Calculated properties

We ran HSE06 on TiHf2S4Se2 (space group P-3m1) (remark: doubtful) and found that its mean electron mass is 1.05 m_e. We ran evGW0@r2SCAN on PdTeO3 (space group P2_1/m) (-1% biaxial strain in the (001) plane) and found that its computed smallest direct gap is 2.192 eV. We ran PBEsol on BaPtSn3 (space group I4mm) and found that its resistivity times mean free path, ρλ (along c) is 25.61 10⁻¹⁶ Ω m². We ran PBEsol+SOC on LaAgZn2 (space group F-43m) (on the lattice of ScAgZn2) and found that its density of states within about 0.2 eV of the Fermi level is 0.280 states/eV per atom and its mean Fermi velocity is 5.370 10⁵ m/s. When gallium antimonate (GaSbO4) (space group C2/m) is calculated with PBEsol, the elastic Debye temperature is 450.7 K. When cobalt digermanide (CoGe2) (space group Cmce) (+1.5% biaxial strain in the (001) plane) is calculated with PBEsol, the lowest optical phonon at the zone centre (negative if imaginary) is 109.2 cm⁻¹. We ran vdW-DF-C09 on Ti3S3Se2Te (space group R3) and found that its density of states within about 0.2 eV of the Fermi level is 0.341 states/eV per atom. When MgZrRhAl (space group F-43m) is calculated with PBEsol, the energy of formation is -0.58 eV/atom. We ran HSE12s on Ti2B (space group R3m) and found that its computed band gap is 0.00 eV. We ran r2SCAN on La6Sb2BiAs3 (space group C2) and found that its mean distance from As to its 6 nearest neighbours is 3.151 Å and its mean distance from Bi to its 6 nearest neighbours is 3.275 Å. When InGa3Al2P6 (space group P3m1) is calculated with r2SCAN, the static permittivity is 10.8. We ran HISS on Y2CuAu (space group Fm-3m) (on the lattice of Y2CuGa) and found that its lowest optical phonon at the zone centre (negative if imaginary) is 53.94 cm⁻¹.